Calculated properties

- SiH(NMe2)3 adsorbed on bare Pt(111), coverage 0.94 per nm², intact: r2SCAN+rVV10 (remark: at best metastable, as a reacted form is lower in r2SCAN+rVV10) shortest H-Pt bond length between adsorbate and surface 1.64 Å, largest Δr(Si–H) upon adsorption 0.170 Å, largest Δr(Si–N) upon adsorption -0.027 Å, largest Δr(C–H) upon adsorption 0.012 Å